Computed values

| compound | space group | system | method | remark | result |
|---|---|---|---|---|---|
| Ag2CdSiSe3S | Cm | Zn on Si's site | the study of a defect in HSE06 (with r²SCAN+rVV10's lattice and size correction) | - | defect acceptor charge transition level (CTL) relative to E_V from the HSE06 hybrid functional 0.52 eV; deepest defect level from the nearest band edge (HSE06) 0.58 eV |
| Bi4B6O15 | C2/c, No. 15 | Si atom occupying a B lattice site | the study of a defect in HSE06 (with r²SCAN+rVV10's lattice and size correction) | - | defect acceptor charge transition level (CTL) relative to E_V from the HSE06 hybrid functional 3.92 eV; deepest defect level from the nearest band edge (HSE06) 0.71 eV; Si donor level below the conduction band minimum (HSE06) 0.71 eV |
| SrSn2O3 | Pcca, No. 54 | F atom occupying an O lattice site | the study of a defect in HSE06 (with r²SCAN+rVV10's lattice and size correction) | - | defect acceptor charge transition level (CTL) relative to E_V from the HSE06 hybrid functional 2.37 eV; deepest defect level from the nearest band edge (HSE06) 1.14 eV; HSE06 donor transition level of the dopant below the conduction-band minimum 1.14 eV |
| SrHfGeO5 | C2/c, No. 15 | F atom occupying an O lattice site | the study of a defect in HSE06 (with r²SCAN's lattice and size correction) | - | defect acceptor charge transition level (CTL) relative to E_V from the HSE06 hybrid functional 3.96 eV; deepest defect level from the nearest band edge (HSE06) 1.54 eV; HSE06 donor transition level of the dopant below the conduction-band minimum 1.54 eV |
| LaSeS | P21/c, No. 14 | La vacancy defect | a hydrogen-like model (on r²SCAN's band mass) | a hydrogen-like estimate | defect acceptor charge transition level (CTL) relative to E_V from the HSE06 hybrid functional 0.00 eV; deepest defect level from the nearest band edge (HSE06) 0.04 eV |
| Bi7Ta3O18 | P1, No. 1 | F atom occupying an O lattice site | the study of a defect in HSE06 (with r²SCAN's lattice and size correction) | - | defect acceptor charge transition level (CTL) relative to E_V from the HSE06 hybrid functional 3.19 eV; deepest defect level from the nearest band edge (HSE06) 0.50 eV; HSE06 donor transition level of the dopant below the conduction-band minimum 0.50 eV |
| LaAl3O6 | C2/c, No. 15 | Si atom occupying an Al lattice site | the study of a defect in HSE06 (with r²SCAN's lattice and size correction) | - | defect acceptor charge transition level (CTL) relative to E_V from the HSE06 hybrid functional 4.65 eV; deepest defect level from the nearest band edge (HSE06) 1.06 eV; HSE06 donor transition level of the dopant below the conduction-band minimum 1.06 eV |
| ZnBe3Te4 | P-43m | Br on Te's site | the study of a defect in HSE06 (with r²SCAN's lattice and size correction) | - | defect acceptor charge transition level (CTL) relative to E_V from the HSE06 hybrid functional 1.98 eV; deepest defect level from the nearest band edge (HSE06) 0.71 eV; Br donor level below the conduction band minimum (HSE06) 0.71 eV |